Calculated properties

NaZn(SO4)F in C2/c, p-type carriers / HSE06 + spin-orbit coupling / Seebeck coefficient at 900 K and a carrier concentration of 1e+18 cm⁻³ 841 μV K⁻¹ / Seebeck coefficient at 900 K and a carrier concentration of 1e+19 cm⁻³ 643 μV K⁻¹ / Seebeck coefficient at 900 K and a carrier concentration of 1e+20 cm⁻³ 444 μV K⁻¹ / Seebeck coefficient at 900 K and a carrier concentration of 1e+21 cm⁻³ 250 μV K⁻¹
CeAg2SnBr8 in P2/m / r²SCAN+rVV10 / electron occupation of the 4f subshell per cerium atom 1.1 / occupied Ce 4f band centre relative to EF -0.48 eV
SrCa2Ag in P4/mmm / r2SCAN / ħω_p 3.02 eV / square root of the mean-square Fermi velocity 5.26 ×10⁵ m/s / ρ0 × λ 32.1 ×10⁻¹⁶ Ω m² / ωp,min 1.89 eV / largest principal value of ωp 3.45 eV / ρλ product along the best axis 25.9 ×10⁻¹⁶ Ω m²
LuCuO2 in R-3m / GW (G0W0 from r²SCAN) / computed bandgap energy 4.0 eV
BaSrO2 in R-3m, Sr_{i}, in the growth limit that most favours this defect / r²SCAN with HSE06 band edges (remark: further charges may be stable) / formation energy in the +2 charge state with the Fermi level at the valence band maximum -2.69 eV / formation energy in the +1 charge state with the Fermi level at the valence band maximum 1.28 eV
InSb / vdW-DF-cx / formation enthalpy 0.0 eV/atom [experiment: formation enthalpy -30.5 kJ/mol (cubic, 298 K)]
KLi2AsSe4 in I-42m, Mn on Li's site, in the growth that favours it most / r²SCAN+rVV10 with HSE06 band edges (remark: further charges may be stable) / defect formation energy at mid-gap 0.55 eV
NbRhIrZn in I-4m2 / r2SCAN / electric field gradient (EFG) Vzz at iridium nuclei 7.51 ×10²¹ V/m² / EFG asymmetry parameter η at the Ir site 0.00 / absolute value of eQV_zz/h at the iridium nucleus 148 MHz / frequency of the uppermost Ir NQR line 74.0 MHz
Ca3PbH2 in Cmcm / r²SCAN + spin-orbit coupling (remark: The undoped crystal's own electrons and holes change the coefficient by 10 μV/K or more up to 10¹⁸ per cm³ at 300 K, up to 10¹⁹ at 600 K and up to 10¹⁹ at 900 K, and the second set's often at heavier doping and lower temperature too. Those values hang on the gap, and on giving electrons and holes the same relaxation time. r2SCAN usually makes a gap too narrow. HSE06 gives these bands a gap of 0.26 eV) / thermoelectric power of the undoped crystal at 300 K with density-of-states scattering -155 μV K⁻¹ / thermoelectric power of the undoped crystal at 600 K with density-of-states scattering -139 μV K⁻¹ / thermoelectric power of the undoped crystal at 900 K with density-of-states scattering -137 μV K⁻¹
Sr6P3N in R-3 / r²SCAN + spin-orbit coupling (remark: The undoped crystal's own electrons and holes change the coefficient by 10 μV/K or more up to 10¹⁸ per cm³ at 900 K, and the second set's often at heavier doping and lower temperature too. Those values hang on the gap, and on giving electrons and holes the same relaxation time. r2SCAN usually makes a gap too narrow; The holes are so heavy that they may hop rather than move in bands, which the calculation assumes) / undoped a-axis Seebeck coefficient at 600 K -919 μV K⁻¹ / intrinsic Seebeck coefficient along the c axis at 600 K -962 μV K⁻¹
Ag2CdSiTe2Se2 in C2 / r²SCAN+rVV10 / 1D u_rms(Ag) at 298 K 0.211 angstrom / 1D u_rms(Cd) at 298 K 0.164 angstrom / 1D u_rms(Si) at 298 K 0.113 angstrom / 1D u_rms(Te) at 298 K 0.149 angstrom / 1D u_rms(Se) at 298 K 0.142 angstrom
CoGa2IrO8 in Cmmm / r²SCAN+U / electric field gradient (EFG) Vzz at iridium nuclei -36.8 ×10²¹ V/m² / EFG asymmetry parameter η at the Ir site 0.37 / absolute value of eQV_zz/h at the iridium nucleus 725 MHz / frequency of the uppermost Ir NQR line 371 MHz
Ba4LaRu3O12 in C2/m / r2SCAN / Weiss temperature -327 K
Ti3Mn3Ge2Si in P-62m / r²SCAN + spin-orbit coupling / MAE/V -0.0059 MJ/m³ / MCA energy -0.0016 meV per magnetic atom
W3IrB3 in Cmcm, Mössbauer hyperfine parameters of 193Ir / r2SCAN / nuclear quadrupole splitting of Ir 0.44 mm/s / electric field gradient (EFG) Vzz at iridium nuclei 2.63 ×10²¹ V/m² / EFG asymmetry parameter η at the Ir site 0.76
Sr2NiAuSn4 in Amm2, Mössbauer hyperfine parameters of 197Au / r2SCAN / nuclear quadrupole splitting of Au -0.70 mm/s / electric field gradient (EFG) Vzz at gold nuclei -6.40 ×10²¹ V/m² / EFG asymmetry parameter η at the Au site 0.40
In2TiO5 in Pnma, In_{i}, in the growth limit that most favours this defect / r²SCAN with HSE06 band edges (remark: further charges may be stable) / formation energy in the +1 charge state with the Fermi level at the valence band maximum 1.06 eV
Ca2FePt4Ge3 in P-4m2 / r²SCAN + spin-orbit coupling / MAE/V -3.66 MJ/m³ / MCA energy -4.2 meV per magnetic atom
Mn2Pd9Au in P4/mmm / r2SCAN / absolute value of eQV_zz/h at the gold nucleus 22.9 MHz / frequency of the uppermost Au NQR line 11.4 MHz
ScSnSe3 in Cmc21, p-type carriers / HSE06 + spin-orbit coupling / Seebeck coefficient at 600 K and a carrier concentration of 1e+18 cm⁻³ 4 μV K⁻¹ / Seebeck coefficient at 600 K and a carrier concentration of 1e+19 cm⁻³ 4 μV K⁻¹
Bi2Se3 monolayer supported on VN(100) / r²SCAN+rVV10 with HSE06 band edges (remark: this method failed a lab check: a barrier's change between two contacts, against spectra) / Schottky barrier Φn -0.978 eV
beta-ZrI2 / HSE06 + spin-orbit coupling / thermoelectric power of the undoped crystal at 300 K with density-of-states scattering 788 μV K⁻¹
YCuSnSe2S in Cmcm / HSE06 + spin-orbit coupling / intrinsic carrier conc. (T = 900 K) 1.2e+15 per cm³
Ba5Bi2OTe in P4/mmm / HSE06 + spin-orbit coupling / thermoelectric power of the undoped crystal at 300 K with density-of-states scattering 161 μV K⁻¹ / thermoelectric power of the undoped crystal at 600 K with density-of-states scattering 118 μV K⁻¹ / thermoelectric power of the undoped crystal at 900 K with density-of-states scattering 114 μV K⁻¹